ZnSnSb2 (space group I-42d)
functional: vdW-DF-C09
E<sub>f</sub>: 0.07 eV atom⁻¹

C<sub>22</sub>H<sub>12</sub>S<sub>4</sub> (space group P-1), pressure: 1 GPa
functional: DFT-LDA
computed electronic band gap: 1.46 eV

AgInSe2 (space group P42/m), +0.5% uniaxial strain along [100]
functional: HSE06 hybrid DFT
unit-cell edge length c: 6.885 Å
crystallographic density D<sub>x</sub>: 4.100 g/cm3
mean NN distance: 2.523 Å
shortest bond length from Ag to its first coordination sphere: 2.491 Å
longest Ag–X distance (X = first-shell neighbor): 2.492 Å
average transverse strain: -0.048 %
measured: unstrained AgInSe2 (chalcopyrite, I-42d): density 5.81 g/cm³ (X-ray)

Hf2W3Ni (space group C2), at 8 GPa
functional: HSE06 hybrid DFT
electronic density of states near the Fermi level (within about 0.2 eV): 0.532 states/eV per atom

UAg<sub>2</sub>Ge<sub>2</sub> (space group I4/mmm)
functional: HSE06 hybrid DFT
magnetization M: 0.59 μB per atom

cubic perovskite SrSiO<sub>3</sub>, -1.5% biaxial strain parallel to (001)
functional: HSE06 hybrid DFT
crystallographic density D<sub>x</sub>: 5.665 g/cm3
mean NN distance: 1.959 Å
shortest bond length from Si to its first coordination sphere: 1.799 Å
longest Si–X distance (X = first-shell neighbor): 1.853 Å
perpendicular strain ε<sub>⊥</sub> along the (001) normal: 1.479 %
measured: unstrained SrSiO3 (monoclinic, C2/c): density 3.65 g/cm³

Ba<sub>2</sub>GaNbO<sub>6</sub> (space group P4/mmm), -2.4% strain along the [100] axis, no transverse cell relaxation
functional: DFT (PBEsol)
strain energy: 7.964 meV/atom
applied uniaxial stress (σ > 0 for tension): -8.507 GPa

CrRh<sub>2</sub>Pb (space group I4/mmm), +2% biaxial strain parallel to (001)
functional: r2SCAN meta-GGA
cell volume per atom: 16.2 Å³/atom

BaSrHfS<sub>4</sub> (space group Cmmm), -0.5% biaxial strain parallel to (001)
functional: r²SCAN+SOC
computed E<sub>g</sub> (direct): 1.022 eV

ZnHg<sub>3</sub>Te<sub>4</sub> (space group Amm2)
functional: r2SCAN meta-GGA
cell volume per atom: 33.7 Å³/atom

Ni<sub>5</sub>Ag<sub>3</sub>In<sub>4</sub> (space group P3m1)
functional: r2SCAN meta-GGA
E<sub>f</sub>: 0.04 eV atom⁻¹

Y2PdAg (space group Fm-3m)
functional: HSEsol
electronic density of states near the Fermi level (within about 0.2 eV): 0.536 states/eV per atom
Fermi-surface average of v<sub>F</sub>: 7.309 10⁵ m/s